Simulation summary

With r2SCAN+D4, we obtain for the (11-20) surface of CdZn3Se2Te2 (space group R3m) (10.5 Å film) an ionization potential (IP) of 5.63 eV.
Calculations on sulfur incorporated on the oxygen sublattice (S_O) (next to 1 Ti) in tetragonal TiBaO3 (space group P4mm, tetragonal) (with 4.17% sulfur) with HSE06 yield an a-axis lattice constant of 3.950 Å, a lattice parameter c of 4.307 Å, a mean shortest interatomic distance from the doping site of 2.326 Å and a relative variation of the volume per atom of 4.537 %.
Calculations on ZnSiP2 (space group Fdd2, orthorhombic) with HSE06 yield a mean atomic volume of 19.0 Å³/atom.
Calculations on gadolinium incorporated on the hafnium sublattice (Gd_Hf) (8-fold site) in Hf5Si3 (space group P63/mcm, hexagonal) (1/20 substitution) with r2SCAN yield an average DOS within approximately ±0.4 eV of the Fermi level of 0.455 states/eV per atom, a spin polarisation in the vicinity of the Fermi level of -0.34 %, a total spin moment ms of the cell of 7.197 Bohr magnetons and a largest local spin magnetic moment μ_spin of 7.180 Bohr magnetons.
Calculations on a slab model of the (10-10) surface of Sn2InPd2Au (around 12 Å in thickness, indices relative to the ordered structure's axes, outermost Sn exchanged for Cu) with HSE06 yield an electron work function of 4.49 eV.
Calculations on Ti substituting for Hf (site 2 of 4) in Hf4N3 (space group R3m) (1 in 16) with PBEsol (remark: doubtful) yield a total spin moment ms of the cell of 0.208 Bohr magnetons.
With GFN1-xTB (tight binding), we obtain for aluminum incorporated on the germanium sublattice (Al_Ge) (site 4 of 5) in Ge5Si2C (space group Pm, monoclinic) (with 10% aluminum) an average DOS within approximately ±0.4 eV of the Fermi level of 0.371 states/eV per atom.
Calculations on Zr substituting for Ba (6-fold site) in Ba3V2O8 (space group R-3m) (8.33% Zr) with HSE06 yield a total spin moment ms of the cell of 2 Bohr magnetons.